DFT results

crystal  symmetry  case  functional  remark  result
C28H16N2  #15  [010]–[001] shear strain: +2.4%  rVV10  doubtful: the cell isn't fully relaxed  orientationally averaged effective hole mass (harmonic average) 4.287 m_e; strain energy per atom 0.024 meV/atom; shearing stress 0.040 GPa
Ga4 In1 N5  #8  P = 6 GPa  r2SCAN  -  orientationally averaged effective hole mass (harmonic average) 0.383 m_e
Hg2InAlCl4  Cm  -  LDA  -  orientationally averaged effective hole mass (harmonic average) 0.171 m_e
Mg6 O8 Sn1  #225  -1.5% (001) biaxial strain  HSE06  doubtful  orientationally averaged effective hole mass (harmonic average) 1.453 m_e
Br4 In1 Na2 Tl1  #74  -  r2SCAN  -  orientationally averaged effective hole mass (harmonic average) 1.810 m_e
AsOF  Cc  +2% biaxial strain in the (100) plane  r2SCAN+D3(BJ)  -  orientationally averaged effective hole mass (harmonic average) 1.766 m_e; strain energy per atom 1.848 meV/atom; mean in-plane stress (negative in compression) 0.860 GPa
Br1 P1 Pb1 Sr1  #160  +0.5% [1-100] uniaxial strain  vdW-DF-cx  -  orientationally averaged effective hole mass (harmonic average) 0.718 m_e
C3 I3 N3  #167  P = 3 GPa  r2SCAN+D3(BJ)  doubtful  orientationally averaged effective hole mass (harmonic average) 1.960 m_e
C6H5BrN2  #2  -  rVV10  doubtful  orientationally averaged effective hole mass (harmonic average) 3.574 m_e
Cs2K4I5Br  Amm2  +5.4% shear strain between [001] and [010]  r2SCAN  -  orientationally averaged effective hole mass (harmonic average) 1.258 m_e; strain energy per atom 1.256 meV/atom; shearing stress 0.159 GPa
1T-hafnium(IV) selenide  -  -  optB88-vdW  -  orientationally averaged effective hole mass (harmonic average) 0.266 m_e
C6H10S6  #5  P = 6 GPa  r2SCAN+D3(BJ)  -  orientationally averaged effective hole mass (harmonic average) 2.921 m_e